DFT results

## InAlB2N4 (Pm), +1% biaxial strain in the (010) plane
GGA-PBE results
remark: doubtful
m_h* (harmonic average over directions): 0.451 m_0

## Sr4AlSbO8 (No. 12)
vdW-DF-cx results
m_h* (harmonic average over directions): 2.574 m_0

## SnSe, atomically thin sheet, -1% biaxial strain in its plane
GGA-PBE results
m_h* (harmonic average over directions): 0.118 m_0
strain energy E_s: 1.545 meV per atom
mean in-plane stress (σ_xx + σ_yy)/2 (negative in compression): -0.525 N/m

## PbZrO2Se (No. 99), -1% biaxial strain in the (100) plane
GGA-PBE results
m_h* (harmonic average over directions): 0.586 m_0
strain energy E_s: 1.828 meV per atom
direction-averaged in-plane stress σ_ip (positive for tension): -1.424 GPa

## BaCaSn2O6 (P4/mmm)
GGA-PBE results
remark: doubtful
m_h* (harmonic average over directions): 1.950 m_0

## CdTe (No. 186)
GGA-PBE results
m_h* (harmonic average over directions): 0.163 m_0
experiment: CdTe (zincblende, F-43m): hole mass = 0.75 m_e (300 K)

## W4S5Se3 (P3m1), -0.5% biaxial strain in the (0001) plane
PBE+D3(BJ) results
m_h* (harmonic average over directions): 0.860 m_0
strain energy E_s: 0.989 meV per atom
direction-averaged in-plane stress σ_ip (positive for tension): -1.474 GPa

## Y3In2GaN6 (No. 99)
GGA-PBE results
remark: doubtful
m_h* (harmonic average over directions): 0.933 m_0

## ordered Si0.5Ge0.5 (No. 8)
GFN1-xTB (tight binding) results
m_h* (harmonic average over directions): 0.174 m_0

## La4Zr3O12 (No. 148), -0.8% biaxial strain in the (10-10) plane
GGA-PBE results
m_h* (harmonic average over directions): 1.170 m_0
strain energy E_s: 1.409 meV per atom
direction-averaged in-plane stress σ_ip (positive for tension): -1.823 GPa

## Al2Ge4O11 (No. 2), +0.5% uniaxial strain along [010]
r2SCAN+D3(BJ) results
m_h* (harmonic average over directions): 3.317 m_0
strain energy E_s: 0.071 meV per atom
tension-positive uniaxial stress: 0.558 GPa

## Ag2CO3 (No. 12)
GGA-PBE results
m_h* (harmonic average over directions): 1.485 m_0

## ordered Sc0.8In0.2N (No. 139), +1.5% biaxial strain in the (001) plane, other dimensions held
GGA-PBEsol results
remark: doubtful: the gap is so narrow that the bands may be inverted
m_h* (harmonic average over directions): 0.326 m_0

## ordered Cs0.5Rb0.5H (No. 123)
GGA-PBEsol results
m_h* (harmonic average over directions): 0.419 m_0
Hill-averaged shear modulus G_H: 11.21 GPa
modulus of elasticity (Hill average): 26.92 GPa
single-crystal elastic constant C11: 48.49 GPa
single-crystal elastic constant C12: -2.02 GPa

## Pb3SnTi2O9 (Pm)
GGA-PBEsol results
remark: doubtful
m_h* (harmonic average over directions): 0.567 m_0

## rock-salt KF, at 5 GPa
GGA-PBE results
remark: doubtful
m_h* (harmonic average over directions): 2.429 m_0

## Ge2CO6 (No. 21), at 5 GPa
AM05 results
remark: doubtful
m_h* (harmonic average over directions): 2.774 m_0

## InGaAlAs3 (No. 8), -1% uniaxial strain along [001]
GGA-PBEsol results
m_h* (harmonic average over directions): 0.098 m_0
strain energy E_s: 0.503 meV per atom
tension-positive uniaxial stress: -0.630 GPa

## GeC (R-3m), at 6 GPa
GLLB-SC results
m_h* (harmonic average over directions): 0.822 m_0

## HgZnS2 (P3m1)
rev-vdW-DF2 results
remark: doubtful: the gap is so narrow that the bands may be inverted
m_h* (harmonic average over directions): 0.124 m_0

## Ga3Al3As2Sb4 (No. 8), -0.8% biaxial strain in the (100) plane
GGA-PBE results
m_h* (harmonic average over directions): 0.140 m_0

## Ba2ScNbO6 (No. 123)
GGA-PBE results
remark: doubtful
m_h* (harmonic average over directions): 1.709 m_0

## sulvanite-type Cu3TaTe4
rSCAN results
m_h* (harmonic average over directions): 0.430 m_0

## Ga4Al4P7As (No. 156), -0.5% uniaxial strain along [0001]
PBE+D3(BJ) results
m_h* (harmonic average over directions): 0.297 m_0

## Tl4Ga4S3Se5 (No. 156), -1% biaxial strain in the (0001) plane
PBE+D3(BJ) results
remark: doubtful: the gap is so narrow that the bands may be inverted
m_h* (harmonic average over directions): 0.404 m_0

## 15R-ZnS
DFT-LDA results
m_h* (harmonic average over directions): 0.350 m_0
experiment: ZnS (phase not stated): hole mass = 0.59 m_e

## ordered In0.5Al0.5N (No. 33), +2% uniaxial strain along [010]
r²SCAN results
m_h* (harmonic average over directions): 0.551 m_0
strain energy E_s: 3.451 meV per atom
tension-positive uniaxial stress: 4.470 GPa

## Sn2PNCl2, atomically thin sheet
GGA-PBEsol results
m_h* (harmonic average over directions): 0.251 m_0

## Mg2LaTaO6 (No. 12)
GGA-PBEsol results
remark: doubtful
m_h* (harmonic average over directions): 1.711 m_0

## Cs4ZrSnI12 (No. 166), +0.75% biaxial strain in the (11-20) plane
GGA-PBE results
remark: doubtful
m_h* (harmonic average over directions): 1.050 m_0

## InGa2Al2Sb5 (No. 160)
RPBE results
remark: doubtful: the gap is so narrow that the bands may be inverted
m_h* (harmonic average over directions): 0.077 m_0

## CsO (Immm)
WC results
m_h* (harmonic average over directions): 1.512 m_0